Simulation summary

We ran r2SCAN+rVV10 on BaZnSn2F8 (P-1) and found that its mean atoms-in-molecules (AIM) charge on Ba is 1.75 e, its mean atoms-in-molecules (AIM) charge on Zn is 1.48 e, its mean atoms-in-molecules (AIM) charge on Sn is 1.61 e and its mean atoms-in-molecules (AIM) charge on F is -0.81 e.

We ran r2SCAN meta-GGA on Zr₂Pt₉In (P4/mmm) and found that its mean atoms-in-molecules (AIM) charge on Zr is 1.96 e, its mean atoms-in-molecules (AIM) charge on Pt is -0.56 e and its mean atoms-in-molecules (AIM) charge on In is 1.11 e.

When TaNi₁₄Zn (P4/mmm) is calculated with r2SCAN meta-GGA, the mean atoms-in-molecules (AIM) charge on Ta is 1.29 e, the mean atoms-in-molecules (AIM) charge on Ni is -0.12 e and the mean atoms-in-molecules (AIM) charge on Zn is 0.38 e.

We ran r2SCAN+rVV10 on BaZrS₃ (Cc) and found that its mean atoms-in-molecules (AIM) charge on Ba is 1.56 e, its mean atoms-in-molecules (AIM) charge on Zr is 2.14 e and its mean atoms-in-molecules (AIM) charge on S is -1.23 e.

We ran r2SCAN+U on VSiF6 (R-3) and found that its mean atoms-in-molecules (AIM) charge on V is 1.68 e, its mean atoms-in-molecules (AIM) charge on Si is 3.43 e and its mean atoms-in-molecules (AIM) charge on F is -0.85 e.

When NbOCl₂ (C2/m) is calculated with r2SCAN+rVV10, the mean atoms-in-molecules (AIM) charge on Nb is 2.28 e, the mean atoms-in-molecules (AIM) charge on O is -1.13 e and the mean atoms-in-molecules (AIM) charge on Cl is -0.58 e.

When Y2Rh2Sn (C2/c) is calculated with r2SCAN meta-GGA, the mean atoms-in-molecules (AIM) charge on Y is 1.65 e, the mean atoms-in-molecules (AIM) charge on Rh is -1.43 e and the mean atoms-in-molecules (AIM) charge on Sn is -0.43 e.

When Hf2Pd2AlBi (I-42d) is calculated with r2SCAN meta-GGA, the mean atoms-in-molecules (AIM) charge on Hf is 1.67 e, the mean atoms-in-molecules (AIM) charge on Pd is -2.10 e, the mean atoms-in-molecules (AIM) charge on Al is 1.28 e and the mean atoms-in-molecules (AIM) charge on Bi is -0.43 e.

When Ti₁₂Al₃Sn (Pmmm) is calculated with r2SCAN meta-GGA, the mean atoms-in-molecules (AIM) charge on Ti is 0.52 e, the mean atoms-in-molecules (AIM) charge on Al is -1.46 e and the mean atoms-in-molecules (AIM) charge on Sn is -1.85 e.

We ran r2SCAN meta-GGA on MnNi₂Pd₆ (C2/m) and found that its mean atoms-in-molecules (AIM) charge on Mn is 0.92 e, its mean atoms-in-molecules (AIM) charge on Ni is 0.29 e and its mean atoms-in-molecules (AIM) charge on Pd is -0.25 e.

We ran r2SCAN meta-GGA on Cr₃NiP₂ (Pmc2₁) and found that its mean atoms-in-molecules (AIM) charge on Cr is 0.85 e, its mean atoms-in-molecules (AIM) charge on Ni is -0.12 e and its mean atoms-in-molecules (AIM) charge on P is -1.21 e.

We ran r2SCAN meta-GGA on Y₄RuAl (C2/c) and found that its mean atoms-in-molecules (AIM) charge on Y is 1.20 e, its mean atoms-in-molecules (AIM) charge on Ru is -2.47 e and its mean atoms-in-molecules (AIM) charge on Al is -2.32 e.